Computed values

crystal & case & functional & smallest principal value of the r2SCAN+U lattice thermal conductivity tensor at 300 K [W/(m·K)] & lattice thermal conductivity anisotropy κ$_{max}$/κ$_{min}$ at 300 K (r2SCAN+U) & mean fractional phonon linewidth ⟨Γ/ω⟩ at T = 300 K from r²SCAN+U [%] & off-diagonal share of the phonon thermal conductivity at 300 K in an r2SCAN+U BTE calculation [%] \\
\hline
ζ-V$_{2}$O$_{5}$ & temperature: 300 & Boltzmann equation in r²SCAN+U & 2.67 & 3.2 & 2.6 & 9.97 \\